{"formula": "ThAsS", "sg": "P4/nmm", "case": "(100) surface, 9.9 Å film", "xc": "r2SCAN+SOC", "remark": "doubtful: it includes the strain energy of another functional's geometry", "E_surf [J/m^2]": 1.05}
{"formula": "Zn4MgS4Te", "sg": "R3m", "case": "point defect As_S (site 3 of 4), 1 out of 16", "xc": "r2SCAN", "lattice parameter along the a axis [Å]": 3.944, "lattice constant c [Å]": 48.99, "average distance from the impurity site to the 4 nearest atoms [Å]": 2.378, "change in average atomic volume [%]": 0.451}
{"formula": "YPt2Ge", "sg": "P63/mmc", "case": "Ni substituting for Pt, 1 in 16", "xc": "r2SCAN", "mean density of states in a window of roughly ±0.4 eV centred on EF [states/eV per atom]": 0.379}
{"formula": "Rh3Mn2Sb(10-10) surface", "sg": "P-3m1", "case": "7.5 Å slab", "xc": "r2SCAN", "remark": "doubtful: it includes the strain energy of another functional's geometry", "E_surf [J/m^2]": 1.81}
{"formula": "MoHfN", "sg": "P4/nmm", "xc": "sX-LDA", "mean density of states in a window of roughly ±0.2 eV centred on EF [states/eV per atom]": 0.315}
{"formula": "AlZn2CaSi(100) surface", "sg": "I-4m2", "case": "6.0 Å slab", "xc": "HSE06", "remark": "doubtful: it includes the strain energy of another functional's geometry", "E_surf [J/m^2]": 0.97}
{"formula": "Ga7Zn5La", "sg": "C2", "xc": "HSEsol", "remark": "doubtful", "mean density of states in a window of roughly ±0.4 eV centred on EF [states/eV per atom]": 0.306}
{"formula": "Sn3AuNa2", "sg": "P63/mmc", "case": "point defect In_Na (6-fold site), 1 out of 8", "xc": "SG4", "ΔE_sub [eV]": 0.73}
{"formula": "Sn3Co2Y3(010) surface", "sg": "C2/m", "case": "10.8 Å slab", "xc": "SG4", "remark": "doubtful: it includes the strain energy of another functional's geometry", "E_surf [J/m^2]": 1.65}
{"formula": "Sn2GaInSrBa2", "sg": "P1", "xc": "MACE-MPA-0 (machine-learned potential)", "transverse elastic wave velocity in the polycrystal [km s⁻¹]": 1.707, "θD from the mean sound velocity [K]": 171.9}
{"formula": "Ir2BaO6", "sg": "P-31m", "xc": "BLYP", "mean density of states in a window of roughly ±0.4 eV centred on EF [states/eV per atom]": 0.601}
{"formula": "FrK2F3", "sg": "P-3m1", "case": "Cl substituting for F (next to 6 K), 8.33% Cl", "xc": "HSE06", "calculated maximum gap around the Fermi energy [eV]": 6.524, "calculated energy of the lowest unoccupied state relative to the highest occupied state [eV]": 6.524}
{"formula": "Ni4Pd4Rh(110) surface", "sg": "I4/mmm", "case": "11.2 Å slab", "xc": "HSE12", "remark": "doubtful: the cells may be in different spin or electronic states, so their differences needn't come from the stated change", "magnetization M [Bohr magnetons per atom]": 0.78}
{"formula": "VTiCl6", "sg": "C2/m", "case": "point defect Cd_V, 1 out of 4", "xc": "PET-OMat-S (machine-learned potential)", "remark": "doubtful: it includes the strain energy of another functional's geometry", "ΔE_sub [eV]": 1.01}
{"formula": "CaTa3O8", "sg": "Cm", "xc": "MACE-MPA-0 (machine-learned potential)", "Hill shear modulus [GPa]": 32.71, "VRH-averaged elastic modulus E [GPa]": 90.33, "maximum zone-centre vibrational frequency of the computational cell [cm^-1]": 836.9, "polycrystalline Poisson's ratio ν (Hill average)": 0.381, "longitudinal sound velocity vl (polycrystalline) [km s⁻¹]": 5.053, "transverse elastic wave velocity in the polycrystal [km s⁻¹]": 2.217}
{"formula": "WMo2Ge6", "sg": "Immm", "case": "(010) surface, 4.1 Å film", "xc": "PBEsol", "vacuum work function [eV]": 4.53}
{"formula": "AlSrBa2O", "sg": "P4/mmm", "xc": "AM05", "remark": "doubtful: it includes the strain energy of another functional's geometry", "formation energy referenced to the Pm-3m phases of Ba3AlO and Sr3AlO [meV atom⁻¹]": 3.779}
{"formula": "InAuHf(110) surface", "sg": "I4/mmm", "case": "4.8 Å slab", "xc": "PET-OMat-S (machine-learned potential)", "E_surf [J/m^2]": 1.00}
{"formula": "Co2RhHf3", "sg": "Cmmm", "xc": "MACE-MPA-0 (machine-learned potential)", "heat of formation [eV/atom]": -0.54}
{"formula": "Ga7BAs4Sb4", "sg": "Amm2", "case": "point defect In_Ga (site 3 of 5), 1 out of 14", "xc": "LDA", "remark": "doubtful: it includes the strain energy of another functional's geometry", "ΔE_sub [eV]": 0.33}
{"formula": "Ga2PdRu(110) surface", "sg": "P4/mmm", "case": "6.5 Å slab", "xc": "r2SCAN+SOC", "vacuum work function [eV]": 4.78}
{"formula": "OsKRbO2F4", "sg": "Cm", "xc": "HSE06", "heat of formation [eV/atom]": -2.03}
{"formula": "Al2NiPd6(010) surface", "sg": "Fmmm", "case": "10.3 Å slab", "xc": "PBEsol", "vacuum work function [eV]": 4.92}
{"formula": "ZnRh2La2", "sg": "C2/c", "xc": "HSE06", "calculated bandgap [eV]": 0.00}
{"formula": "CsTe", "sg": "Pbam", "xc": "PBEsol", "calculated maximum gap around the Fermi energy [eV]": 1.027, "calculated energy of the lowest unoccupied state relative to the highest occupied state [eV]": 1.027}
{"formula": "Pt3NiPd2Si4", "sg": "Amm2", "xc": "LDA", "mean density of states in a window of roughly ±0.4 eV centred on EF [states/eV per atom]": 0.188}
{"formula": "CrLiKO4(100) surface", "sg": "I-4", "case": "11.0 Å slab", "xc": "HSE06", "calculated Eg^dir [eV]": 4.235}
{"formula": "Mn2La2CGe2(010) surface", "sg": "C2/m", "case": "6.1 Å slab", "xc": "HISS", "remark": "doubtful", "vacuum work function [eV]": 3.63}
{"formula": "AlY8(101) surface", "sg": "I4/mmm", "case": "8.7 Å slab", "xc": "PBEsol", "mean density of states in a window of roughly ±0.2 eV centred on EF [states/eV per atom]": 1.703}
{"formula": "Al2CuAgSe4", "sg": "Amm2", "xc": "r2SCAN", "heat of formation [eV/atom]": -0.70}
{"formula": "Au4Pd3Sc2", "sg": "C2/m", "xc": "LDA", "mean density of states in a window of roughly ±0.2 eV centred on EF [states/eV per atom]": 0.510}
{"formula": "InPd2Ce", "sg": "P63/mmc", "experimental value": "band gap 0 eV (a metal, no gap)", "xc": "HSE12s", "calculated bandgap [eV]": 0.00}